Within PBEsol, MgZnAl4O8 (F-43m) is found to have a crystal density of 4.038 g/cc, a mean NN distance of 1.928 Å, a length of lattice vector a of 8.121 Å, a mean Zn–neighbor distance (4 nearest neighbors) of 1.951 Å and a mean Mg–neighbor distance (4 nearest neighbors) of 1.947 Å.
A neutral missing S atom (next to 2 Hf and 1 Ta) in TaHfS2Se2 (Pm) (24-atom supercell) was studied in PBE+D3(BJ), where its DOS within ~0.4 eV of E_F equals 0.409 states/eV per atom.
Within PBEsol, Zn5MgO6 (P31m) is found to have a bulk modulus of 142 GPa.
A freestanding sheet of Ga3Se2S (Cm) (1L) was studied in PBE+D3(BJ), where its conduction band minimum below the vacuum level equals 3.80 eV.